DFT results

We ran HSE06, on the structure from r2SCANh, of the electrons alone, at long wavelengths on CuGaTe₄Zn₂ in #121 and found that its refractive index n (HSE06) is 2.877 and its HSE06-calculated refractive-index anisotropy Δn is 0.010.